Calculated properties

With r2SCAN, we obtain for ZrAuZn4 [P6/mmm] a density of 9.52 g/cm³, an E$_{hull}$ (compound itself excluded from the hull) of 13 meV atom⁻¹, a cohesion energy of 2.80 eV atom⁻¹ and a N(E$_F$) of 0.39 per eV per atom.
Calculations on Sr4FeRh2O9 [P321] with r2SCAN yield a density of 5.86 g/cm³, an E$_{hull}$ (compound itself excluded from the hull) of -9 meV atom⁻¹ and a cohesion energy of 5.22 eV atom⁻¹.
With r2SCAN, we obtain for Pd$_6$S [P2$_1$/c, monoclinic] a density of 10.47 g/cm³, an E$_{hull}$ (compound itself excluded from the hull) of 24 meV atom⁻¹, a cohesion energy of 4.07 eV atom⁻¹ and a N(E$_F$) of 0.49 per eV per atom.
With r2SCAN, we obtain for PdCu$_2$Zn$_5$ [I4/mmm, tetragonal] a density of 8.84 g/cm³, an E$_{hull}$ (compound itself excluded from the hull) of 15 meV atom⁻¹, a cohesion energy of 2.64 eV atom⁻¹ and a N(E$_F$) of 0.26 per eV per atom.
With r2SCAN, we obtain for Mn3ZnC [Pm-3m] a density of 6.41 g/cm³, an E$_{hull}$ (compound itself excluded from the hull) of -27 meV atom⁻¹, a cohesion energy of 3.87 eV atom⁻¹ and a N(E$_F$) of 0.38 per eV per atom.
Calculations on SrLu7Nb8C16 [P-1] with r2SCAN yield a density of 9.13 g/cm³, an E$_{hull}$ (compound itself excluded from the hull) of 104 meV atom⁻¹, a cohesion energy of 6.96 eV atom⁻¹ and a N(E$_F$) of 0.16 per eV per atom.
With r²SCAN+rVV10, we obtain for Sr$_2$Bi$_2$Te$_5$ [P-3m1, trigonal] a density of 6.32 g/cm³, an E$_{hull}$ (compound itself excluded from the hull) of 36 meV atom⁻¹ and a cohesion energy of 3.41 eV atom⁻¹.
With r2SCAN, we obtain for MgAgAs-type ScAuSn a density of 8.55 g/cm³ and a cohesion energy of 4.00 eV atom⁻¹.